Simulation summary

tetragonal CdKRb2Br5 (space group I4/mcm, #140) by r2SCAN+rVV10 => EFG V_zz (Rb) -4.52 ×10²¹ V/m², EFG asymmetry parameter η at the Rb site 0.48, Rb quadrupolar coupling magnitude 14.6 MHz, highest nuclear quadrupole resonance frequency of rubidium 7.58 MHz, EFG V_zz (K) -0.24 ×10²¹ V/m², EFG asymmetry parameter η at the K site 0.00
orthorhombic Pd4Mg4Y3 (space group Immm, #71) by r2SCAN => EFG V_zz (Mg) -0.80 ×10²¹ V/m², EFG asymmetry parameter η at the Mg site 0.52, Mg quadrupolar coupling magnitude 3.85 MHz, highest nuclear quadrupole resonance frequency of magnesium 1.10 MHz
orthorhombic CuBiSCl2 (space group Cmcm, #63) by r2SCAN => EFG V_zz (Bi) 40.4 ×10²¹ V/m², EFG asymmetry parameter η at the Bi site 0.29, Bi quadrupolar coupling magnitude 412 MHz, highest nuclear quadrupole resonance frequency of bismuth 68.2 MHz, EFG V_zz (Cu) -6.65 ×10²¹ V/m², EFG asymmetry parameter η at the Cu site 0.01
orthorhombic LiIO2F2 (space group Cmcm, #63) by r2SCAN => EFG V_zz (Li) -0.21 ×10²¹ V/m², EFG asymmetry parameter η at the Li site 0.34, Li quadrupolar coupling magnitude 0.204 MHz, highest nuclear quadrupole resonance frequency of lithium 0.104 MHz, EFG V_zz (I) -71.0 ×10²¹ V/m², EFG asymmetry parameter η at the I site 0.74
cubic scandium oxide (space group Ia-3, #206) by r2SCAN => EFG V_zz (O) 1.48 ×10²¹ V/m², EFG asymmetry parameter η at the O site 0.69, O quadrupolar coupling magnitude 0.913 MHz, highest nuclear quadrupole resonance frequency of oxygen 0.255 MHz
orthorhombic SnZnNb6 (space group Cmmm, #65) by r2SCAN => EFG V_zz (Zn) 2.79 ×10²¹ V/m², EFG asymmetry parameter η at the Zn site 0.70, Zn quadrupolar coupling magnitude 8.23 MHz, highest nuclear quadrupole resonance frequency of zinc 2.29 MHz, EFG V_zz (Sn) -4.04 ×10²¹ V/m², EFG asymmetry parameter η at the Sn site 0.42
trigonal AlCrW (space group P3m1, #156) by r2SCAN => EFG V_zz (Al) 1.71 ×10²¹ V/m², EFG asymmetry parameter η at the Al site 0.00, Al quadrupolar coupling magnitude 6.04 MHz, highest nuclear quadrupole resonance frequency of aluminum 1.81 MHz
V3W6Mo (space group P-1) by r2SCAN => EFG V_zz (Mo) 1.24 ×10²¹ V/m², EFG asymmetry parameter η at the Mo site 0.42, Mo quadrupolar coupling magnitude 0.661 MHz, highest nuclear quadrupole resonance frequency of molybdenum 0.192 MHz
Mg2Ni3Sb (space group R-3m) by r2SCAN => EFG V_zz (Mg) -0.85 ×10²¹ V/m², EFG asymmetry parameter η at the Mg site 0.00, Mg quadrupolar coupling magnitude 4.09 MHz, highest nuclear quadrupole resonance frequency of magnesium 1.23 MHz, EFG V_zz (Ni) 3.91 ×10²¹ V/m², EFG asymmetry parameter η at the Ni site 0.73
monoclinic CrY2C2 (space group C2/m, #12) by r2SCAN => EFG V_zz (Cr) -11.5 ×10²¹ V/m², EFG asymmetry parameter η at the Cr site 0.93, Cr quadrupolar coupling magnitude 41.8 MHz, highest nuclear quadrupole resonance frequency of chromium 23.7 MHz
monoclinic SrBaSiS4 (space group P21/m, #11) by r2SCAN+rVV10 => EFG V_zz (Ba) 4.44 ×10²¹ V/m², EFG asymmetry parameter η at the Ba site 0.54, Ba quadrupolar coupling magnitude 25.3 MHz, highest nuclear quadrupole resonance frequency of barium 13.3 MHz, EFG V_zz (Sr) -4.16 ×10²¹ V/m², EFG asymmetry parameter η at the Sr site 0.61
TiTa2Rh3 (space group Cmmm) by r2SCAN => EFG V_zz (Ti) 0.86 ×10²¹ V/m², EFG asymmetry parameter η at the Ti site 0.13, Ti quadrupolar coupling magnitude 5.14 MHz, highest nuclear quadrupole resonance frequency of titanium 1.10 MHz
trigonal Ru2YBa3O9 (space group P-3m1, #164) by r2SCAN => EFG V_zz (Y) -1.60 ×10²¹ V/m², EFG asymmetry parameter η at the Y site 0.00, EFG V_zz (Ru) -1.09 ×10²¹ V/m², EFG asymmetry parameter η at the Ru site 0.00, Ru quadrupolar coupling magnitude 12.1 MHz, highest nuclear quadrupole resonance frequency of ruthenium 3.64 MHz
monoclinic Rb2TeS4 (space group C2/m, #12) by r2SCAN+rVV10 => EFG V_zz (S) 23.0 ×10²¹ V/m², EFG asymmetry parameter η at the S site 0.69, S quadrupolar coupling magnitude 38.6 MHz, highest nuclear quadrupole resonance frequency of sulfur 20.8 MHz
trigonal MoAgCaCl6 (space group P-31c, #163) by r2SCAN+U+rVV10 => EFG V_zz (Ag) -0.152 ×10²¹ V/m², EFG asymmetry parameter η at the Ag site 0.00, EFG V_zz (Ca) 0.95 ×10²¹ V/m², EFG asymmetry parameter η at the Ca site 0.00, Ca quadrupolar coupling magnitude 0.936 MHz, highest nuclear quadrupole resonance frequency of calcium 0.201 MHz
monoclinic Ag2BaSiTe2Se2 (space group C2, #5) by r2SCAN+rVV10 => EFG V_zz (Ag) -11.7 ×10²¹ V/m², EFG asymmetry parameter η at the Ag site 0.46, EFG V_zz (Ba) -3.38 ×10²¹ V/m², EFG asymmetry parameter η at the Ba site 0.06, Ba quadrupolar coupling magnitude 19.3 MHz, highest nuclear quadrupole resonance frequency of barium 9.64 MHz
orthorhombic TaCa5N4F2 (space group Amm2, #38) by r2SCAN => EFG V_zz (Ta) 1.69 ×10²¹ V/m², EFG asymmetry parameter η at the Ta site 0.67, Ta quadrupolar coupling magnitude 130 MHz, highest nuclear quadrupole resonance frequency of tantalum 26.5 MHz, EFG V_zz (F) 1.57 ×10²¹ V/m², EFG asymmetry parameter η at the F site 0.94
Al2Se2BrCl (space group Cm) by r2SCAN+rVV10 => EFG V_zz (Br) 31.0 ×10²¹ V/m², EFG asymmetry parameter η at the Br site 0.14, Br quadrupolar coupling magnitude 232 MHz, highest nuclear quadrupole resonance frequency of bromine 116 MHz, EFG V_zz (Cl) 13.2 ×10²¹ V/m², EFG asymmetry parameter η at the Cl site 0.08
tetragonal SnBaP2 (space group I-42d, #122) by r2SCAN+rVV10 => EFG V_zz (P) 6.90 ×10²¹ V/m², EFG asymmetry parameter η at the P site 0.86
rhombohedral strontium titanate (SrTiO3) (space group R-3, #148) by r2SCAN => EFG V_zz (Sr) 1.02 ×10²¹ V/m², EFG asymmetry parameter η at the Sr site 0.00, Sr quadrupolar coupling magnitude 7.49 MHz, highest nuclear quadrupole resonance frequency of strontium 1.25 MHz, EFG V_zz (Ti) -0.131 ×10²¹ V/m², EFG asymmetry parameter η at the Ti site 0.00
Na3Fe(PO4)2 (space group C2/c) by r2SCAN+U => EFG V_zz (Fe) -2.57 ×10²¹ V/m², EFG asymmetry parameter η at the Fe site 0.87, EFG V_zz (P) -2.25 ×10²¹ V/m², EFG asymmetry parameter η at the P site 0.17
La3RuCu (space group C2/m) by r2SCAN => EFG V_zz (Ru) 11.5 ×10²¹ V/m², EFG asymmetry parameter η at the Ru site 0.41, Ru quadrupolar coupling magnitude 128 MHz, highest nuclear quadrupole resonance frequency of ruthenium 37.4 MHz, EFG V_zz (Cu) 4.15 ×10²¹ V/m², EFG asymmetry parameter η at the Cu site 0.54
monoclinic PuAg2Na2Te4 (space group C2/m, #12) by r2SCAN+rVV10 => EFG V_zz (Na) 0.39 ×10²¹ V/m², EFG asymmetry parameter η at the Na site 0.31, Na quadrupolar coupling magnitude 0.977 MHz, highest nuclear quadrupole resonance frequency of sodium 0.496 MHz, EFG V_zz (Ag) 1.13 ×10²¹ V/m², EFG asymmetry parameter η at the Ag site 0.31
tetragonal BiBaRbO4 (space group I4mm, #107) by r2SCAN => EFG V_zz (Rb) -0.12 ×10²¹ V/m², EFG asymmetry parameter η at the Rb site 0.00, Rb quadrupolar coupling magnitude 0.387 MHz, highest nuclear quadrupole resonance frequency of rubidium 0.193 MHz, EFG V_zz (Ba) -4.78 ×10²¹ V/m², EFG asymmetry parameter η at the Ba site 0.00